DFT results

- β-zirconium oxide phosphate: r2SCAN+rVV10 magnetic moment per atom 0.00 Bohr magnetons per atom
- L-Mg2NF: r2SCAN+rVV10 magnetic moment per atom 0.00 Bohr magnetons per atom
- ZrIn2Ga intermetallic (#139): r2SCAN magnetic moment per atom 0.00 Bohr magnetons per atom
- Mg3SeS2 (#164): HSEsol magnetic moment per atom 0.00 Bohr magnetons per atom
- barium gallium iodide (BaGa2I6) (#146): HSE06+D3 magnetic moment per atom 0.00 Bohr magnetons per atom
- Zn15GeO16 (#8): B3LYP magnetic moment per atom 0.00 Bohr magnetons per atom
- strontium thorium nitride (SrThN2) (#166): r2SCAN magnetic moment per atom 0.00 Bohr magnetons per atom
- K2MoF5 (P212121): r2SCAN+U magnetic moment per atom 0.00 Bohr magnetons per atom